Computed values

1. CaCu2AlS4 (#121): HSE06 hybrid DFT largest magnitude of the magnetisation integrated over one Cu-centred atomic sphere 0.21 μB
2. EuZn2As2 (#164): r2SCAN meta-GGA interband imaginary permittivity ε″ at 0.5 eV 8.5, interband imaginary permittivity ε″ at 0.75 eV 6.3, interband imaginary permittivity ε″ at 1 eV 5.9, interband imaginary permittivity ε″ at 1.25 eV 3.7, interband imaginary permittivity ε″ at 1.5 eV 3.0, interband imaginary permittivity ε″ at 2 eV 4.3
3. PbInPuCl6 (#163): r²SCAN+rVV10 energy above the hull (EAH) 80 meV per atom, cohesion energy 3.68 eV/atom, density ρ 4.38 g/cc, formation energy E_f calculated with spin–orbit coupling (SOC) -1.703 eV/atom
4. Li3PrPm2Te6 (#12): r²SCAN+rVV10 shifted to the HSE06 gap long-wavelength refractive index 2.80, ion-clamped dielectric constant 7.87, optical constant n at 589 nm 3.29, optical birefringence (λ → ∞) 0.116, birefringence at 589 nm 0.223, energy at which direct absorption first reaches 1 per micrometre 2.54 eV
5. Ni9In2Sn (#123): r2SCAN meta-GGA Drude plasma frequency 3.45 eV, rms electron group velocity at E_F 2.67 ×10⁵ m/s, ρλ 14.4 ×10⁻¹⁶ Ω m², smallest principal plasma frequency 3.26 eV, largest principal plasma frequency 3.54 eV, ρλ product along the best axis 13.7 ×10⁻¹⁶ Ω m²
6. Ni9CuZn2 (#123): r2SCAN meta-GGA density of states at the Fermi level 0.69 per eV per atom
7. MgGa2TeSe6 (#15): r²SCAN+rVV10 formation enthalpy -0.6 eV/atom
8. Ba2ZnSb2 (#36): r²SCAN+rVV10 calculated change in the smallest direct energy gap per unit volumetric strain -1.60 eV, bulk modulus 33.9 GPa
9. La4O2Se3 (#12): HSE06 hybrid DFT calculated band gap E_g 0.0 eV
10. Sr2IrAl (R3m): r²SCAN+rVV10 CIELAB lightness L* 72, CIELAB a* 0.00, b* value -8, chroma in the CIE L*a*b* colour space 8
11. Rb3NdDy2S6 (#12): r²SCAN+rVV10 mean net atomic charge of Rb from Bader analysis 0.80 e, mean net atomic charge of Nd from Bader analysis 1.96 e, mean net atomic charge of Dy from Bader analysis 1.97 e, mean net atomic charge of S from Bader analysis -1.38 e
12. SrAl3(BO3)4 (#155): r2SCAN meta-GGA average volume of strontium atoms by Bader partitioning 14.9 Å3, average volume of aluminum atoms by Bader partitioning 3.2 Å3, average volume of boron atoms by Bader partitioning 1.4 Å3, average volume of oxygen atoms by Bader partitioning 13.1 Å3